{"compound": "ordered Ta₀.₅Nb₀.₅C", "space_group": "P-3m1", "method": "PW91", "average DOS within approximately ±0.4 eV of the Fermi level [states/eV per atom]": 0.339}
{"compound": "Ir₃Ni₂Si₁₀", "space_group": "I4/mmm", "method": "DFT (PBE)", "average DOS within approximately ±0.4 eV of the Fermi level [states/eV per atom]": 0.250}
{"compound": "ordered W₀.₅Mo₀.₅SeTe", "space_group": "P2₁/m", "system": "+1.5% [100] uniaxial strain", "method": "PBE+D3(BJ)", "average DOS within approximately ±0.4 eV of the Fermi level [states/eV per atom]": 0.334, "strain energy per atom [meV/atom]": 2.286, "uniaxial stress (tension positive) [GPa]": 2.077}
{"compound": "W2C", "space_group": "Pbcn", "method": "AM05", "average DOS within approximately ±0.4 eV of the Fermi level [states/eV per atom]": 0.471}
{"compound": "CrMoN₂", "space_group": "P-3m1", "system": "P-3m1 configuration, 25% heteroatomic pairs", "method": "DFT (r2SCAN)", "remark": "doubtful: the cells may differ in a second way, such as a distortion that only some of them made, so their differences needn't come from the stated change", "average DOS within approximately ±0.4 eV of the Fermi level [states/eV per atom]": 0.619}
{"compound": "CuFe₂Co₂Ni₇", "space_group": "P-4m2", "method": "vdW-DF-cx", "average DOS within approximately ±0.4 eV of the Fermi level [states/eV per atom]": 1.004, "near-EF spin polarization [%]": -54.57, "largest atomic spin magnetic moment [μB]": 2.625}
{"compound": "MnFe₂Pt₃Ni₆", "space_group": "Pmm2", "system": "+4.5% shear, axes [001] and [100]", "method": "DFT (PBEsol)", "average DOS within approximately ±0.4 eV of the Fermi level [states/eV per atom]": 0.861, "near-EF spin polarization [%]": -29.61, "largest atomic spin magnetic moment [μB]": 3.336, "strain energy per atom [meV/atom]": 10.64, "shearing stress (τ) [GPa]": 6.273}
{"compound": "Ti3Ta3C4N2", "space_group": "P4mm", "method": "DFT (r2SCAN)", "average DOS within approximately ±0.4 eV of the Fermi level [states/eV per atom]": 0.344}
{"compound": "LiIr₆P₄", "space_group": "P-6m2", "method": "DFT (r2SCAN)", "average DOS within approximately ±0.4 eV of the Fermi level [states/eV per atom]": 0.369}
{"compound": "Al₈NAs₄Sb₃", "space_group": "P3m1", "system": "pressurized to 1.5 GPa", "method": "DFT (LDA)", "average DOS within approximately ±0.4 eV of the Fermi level [states/eV per atom]": 0.086}
{"compound": "Ti₃Al₃C₅", "space_group": "P6₃/mmc", "system": "(0001) in-plane biaxial strain of +2%", "method": "DFT (PBEsol)", "average DOS within approximately ±0.4 eV of the Fermi level [states/eV per atom]": 0.147, "strain energy per atom [meV/atom]": 12.37, "average in-plane stress (tensile positive) [GPa]": 9.588}
{"compound": "HfVSe₄", "space_group": "Pc", "system": "(001) in-plane biaxial strain of +1.5%", "method": "DFT (LDA)", "average DOS within approximately ±0.4 eV of the Fermi level [states/eV per atom]": 0.482, "near-EF spin polarization [%]": 62.89, "largest atomic spin magnetic moment [μB]": 1.171}
{"compound": "Y₃In₂BN₆", "space_group": "P4mm", "method": "revPBE", "remark": "doubtful", "average DOS within approximately ±0.4 eV of the Fermi level [states/eV per atom]": 0.168}
{"compound": "Zr₂MoSnTe₈", "space_group": "P2/m", "method": "DFT (PBE)", "average DOS within approximately ±0.4 eV of the Fermi level [states/eV per atom]": 0.537, "near-EF spin polarization [%]": 18.32, "largest atomic spin magnetic moment [μB]": 1.103}
{"compound": "ordered Hf₀.₅Zr₀.₅TaO₄", "space_group": "Pm", "system": "-4.5% [100] uniaxial strain, lateral dimensions fixed", "method": "DFT (r2SCAN)", "average DOS within approximately ±0.4 eV of the Fermi level [states/eV per atom]": 0.353, "strain energy per atom [meV/atom]": 27.09, "uniaxial stress (tension positive) [GPa]": -17.72}
{"compound": "Co₅Pd", "space_group": "P-3m1", "method": "DFT (PBEsol)", "average DOS within approximately ±0.4 eV of the Fermi level [states/eV per atom]": 0.966, "near-EF spin polarization [%]": -51.10, "largest atomic spin magnetic moment [μB]": 1.803}